DFT results

| crystal | space group | theory | result |
|---|---|---|---|
| CrNi3Pt4 | I4/mmm | r2SCAN | electronic density of states N(EF) with SO coupling 1.01 per eV per atom; cohesive energy with SOC 4.92 eV per atom |
| SrRh2SnBi | P4/nmm | r2SCAN | electronic density of states N(EF) with SO coupling 0.66 per eV per atom |
| Sr2RhAu | P2_1/m | r2SCAN | electronic density of states N(EF) with SO coupling 0.29 per eV per atom |
| Sm2Pt6P3 | I41/amd | r2SCAN | electronic density of states N(EF) with SO coupling 0.47 per eV per atom |
| Nb2RuAu | I4/mmm | r2SCAN | electronic density of states N(EF) with SO coupling 0.75 per eV per atom |
| Ra4PoI5 | Immm | r²SCAN+rVV10 | electronic density of states N(EF) with SO coupling 0.35 per eV per atom |
| HfRhIrGa | I-4m2 | r2SCAN | electronic density of states N(EF) with SO coupling 0.22 per eV per atom |
| UCo2Ge2 | I4/mmm | r2SCAN | electronic density of states N(EF) with SO coupling 0.56 per eV per atom |
| VWIrPt | Pmmm | r2SCAN | electronic density of states N(EF) with SO coupling 0.51 per eV per atom; cohesive energy with SOC 6.37 eV per atom |
| PtCu15Au4 | P4/mmm | r2SCAN | electronic density of states N(EF) with SO coupling 0.22 per eV per atom |
| Sr2IrGe2 | C2/m | r2SCAN | electronic density of states N(EF) with SO coupling 0.47 per eV per atom |
| InSn2Te4 | I-42d | r²SCAN+rVV10 | electronic density of states N(EF) with SO coupling 0.30 per eV per atom |
| MgWRh2 | P4/mmm | r2SCAN | electronic density of states N(EF) with SO coupling 0.55 per eV per atom; cohesive energy with SOC 5.28 eV per atom |
| Pt2SnS3 | P-3m1 | r2SCAN | electronic density of states N(EF) with SO coupling 0.46 per eV per atom |
| BaNi2SnSb | P4/nmm | r2SCAN | electronic density of states N(EF) with SO coupling 0.60 per eV per atom |
| Sc3Sb2S | P-3m1 | r2SCAN | electronic density of states N(EF) with SO coupling 0.32 per eV per atom |